First-principles data

With optB86b-vdW, we obtain for Fe1 Mn3 (space group P6$_{3}$/mmc, No. 194) an electronic density of states near the Fermi level (within about 0.2 eV) of 1.246 states/eV per atom.

Calculations on In2 Mg1 Rh3 (space group P-3m1, No. 164) with HSE06 yield an electronic density of states near the Fermi level (within about 0.2 eV) of 0.198 states/eV per atom.

With WC+SOC, we obtain for a (100) surface slab of Au8 Pd2 Y1 (ca. 7 Å thick, in the ordered crystal's own setting, outermost Au sites occupied by Ag) (remark: doubtful) an electronic density of states near the Fermi level (within about 0.2 eV) of 0.431 states/eV per atom.

Calculations on Ge2 La3 Pt4 (010) (space group C2/m, No. 12) (thickness t = 4.3 Å) with vdW-DF-cx yield an electronic density of states near the Fermi level (within about 0.2 eV) of 0.672 states/eV per atom.

With v2-sregTM, we obtain for the (100) surface of Ti2In5 (space group P4/mbm) (5.0 Å film) an electronic density of states near the Fermi level (within about 0.2 eV) of 1.456 states/eV per atom.

Calculations on Ir1 Pt1 (001) (space group I4$_{1}$/amd, No. 141) (thickness t = 3.9 Å) with HSE06 (remark: doubtful) yield an electronic density of states near the Fermi level (within about 0.2 eV) of 0.837 states/eV per atom.

With HSE06, we obtain for Lu1 Rh1 Sn1 (10-10) (space group P-62m, No. 189) (thickness t = 19.5 Å) an electronic density of states near the Fermi level (within about 0.2 eV) of 0.475 states/eV per atom.

Calculations on a (100) film of FePt2Ni (about 9 Å thick, with Co for the outermost Fe) with r²SCAN yield an electronic density of states near the Fermi level (within about 0.2 eV) of 0.803 states/eV per atom, a spin polarization near E$_{F}$ of -52.15 % and a maximum atom-resolved spin moment of 3.400 Bohr magnetons.

With TM, we obtain for SrIn5 (space group P6/mmm) an electronic density of states near the Fermi level (within about 0.2 eV) of 0.500 states/eV per atom.

With MS0, we obtain for Ir3 Pt1 (100) (space group I4/mmm, No. 139) (thickness t = 7.7 Å) an electronic density of states near the Fermi level (within about 0.2 eV) of 1.367 states/eV per atom.

Calculations on Ba1 La2 Se3 (space group P-3m1, No. 164) with HSE12 yield an electronic density of states near the Fermi level (within about 0.2 eV) of 0.321 states/eV per atom.

Calculations on Ag1 Ga2 Sc2 (space group C2/m, No. 12) with HSE06 yield an electronic density of states near the Fermi level (within about 0.2 eV) of 0.386 states/eV per atom.

With r2SCAN+SOC, we obtain for Ga2 Mg1 Pt1 Sr1 (100) (space group Imm2, No. 44) (thickness t = 6.5 Å) an electronic density of states near the Fermi level (within about 0.2 eV) of 0.557 states/eV per atom.

With HSE06, we obtain for Cu1 Hf1 Si4 Zr1 (001) (space group Cmcm, No. 63) (thickness t = 7.3 Å) an electronic density of states near the Fermi level (within about 0.2 eV) of 0.297 states/eV per atom.

With r²SCAN, we obtain for B2 C1 Y1 (100) (space group Pbam, No. 55) (thickness t = 10.0 Å) an electronic density of states near the Fermi level (within about 0.2 eV) of 0.193 states/eV per atom.

Calculations on the (001) surface of Nb8W2Mo (space group C2/m) (12.2 Å film) with PBEsol yield an electronic density of states near the Fermi level (within about 0.2 eV) of 0.967 states/eV per atom.

With HSE06, we obtain for Ni4 Zn1 (space group R-3m, No. 166) (remark: doubtful: the cells may be in different spin or electronic states, so their differences needn't come from the stated change) an electronic density of states near the Fermi level (within about 0.2 eV) of 0.339 states/eV per atom, a spin polarization near E$_{F}$ of -37.60 % and a maximum atom-resolved spin moment of 1.105 Bohr magnetons.

Calculations on La3 N1 Se1 Te1 (010) (space group P2$_{1}$/m, No. 11) (thickness t = 8.4 Å) with optB88-vdW yield an electronic density of states near the Fermi level (within about 0.2 eV) of 0.757 states/eV per atom.

Calculations on Al4 La1 Sc5 (space group P4/mmm, No. 123) with r2SCAN+SOC yield an electronic density of states near the Fermi level (within about 0.2 eV) of 0.532 states/eV per atom.

With HSE06, we obtain for Ag1 Zn4 (110) (space group I4/m, No. 87) (thickness t = 4.3 Å) (remark: doubtful) an electronic density of states near the Fermi level (within about 0.2 eV) of 0.347 states/eV per atom.

Calculations on Al5 Au1 La1 Pt1 (010) (space group Imm2, No. 44) (thickness t = 10.9 Å) with PBEsol (remark: doubtful) yield an electronic density of states near the Fermi level (within about 0.2 eV) of 0.451 states/eV per atom.

Calculations on Cu2 Ni1 Sr1 (space group R3m, No. 160) with HSE06 yield an electronic density of states near the Fermi level (within about 0.2 eV) of 0.340 states/eV per atom and an average band velocity magnitude at E$_{F}$ of 7.143 10⁵ m/s.

Calculations on Cu1 Sc3 Si2 Zn3 (10-10) (space group P-62m, No. 189) (thickness t = 5.5 Å) with HSE06 yield an electronic density of states near the Fermi level (within about 0.2 eV) of 0.455 states/eV per atom.

With r²SCAN, we obtain for Sb3 Se2 Te2 (110) (space group C2/m, No. 12) (thickness t = 12.2 Å) an electronic density of states near the Fermi level (within about 0.2 eV) of 0.251 states/eV per atom.